Computed values

amorphous SiO2 slab bearing 4.1 OH per square nanometer of surface, band of the symmetric Mo-Cl stretch of Cl bonded to Mo (one mode per cell) at the reacting site after the step O-H* + O-MoOCl3* → (O)2MoOCl2* + HCl (earlier: MoOCl4 binds at O-H and loses Cl as HCl), lateral cell size 1.5 nm² / PBEsol (remark: such values missed their lab check in r2SCAN+rVV10; one small patch, and a learned potential made the glass; another conformer than in r2SCAN+rVV10; the product may have lower forms; less sure, as it couples to atoms that were held) / harmonic frequency ω: 396 cm-1
β-Si3N4(10-10) functionalized with NH2 at 4.5/nm² and NH at 4.5/nm², band of the rock of CH3 bonded to N (the 2nd highest in wavenumber of 3 such; 3 modes per cell) at the reacting site after the step N-H* + Hf(NMe2)4 → N-Hf(NMe2)3* + HNMe2, lateral cell size 1.3 nm² / rev-vdW-DF2 (remark: such values missed their lab check in r2SCAN+rVV10; the product may have lower forms) / intensity-weighted mean harmonic frequency: 1114 cm-1
otherwise hydrogen-covered silicon (110) face, gain peak (mostly the Ge-H stretch of GeH3 bonded to Si; the higher in wavenumber of 2 such) in the infrared difference spectrum (after less before, reacting groups only, field normal to the surface, 20 cm-1 line width) of the step Ge2H6(g) → GeH3* + GeH3* (at two top atoms that face each other across a trough (bare Si and bare Si)), lateral cell size 1.3 nm² / r2SCAN+rVV10 (remark: the product may have lower forms) / harmonic frequency ω: 2155 cm-1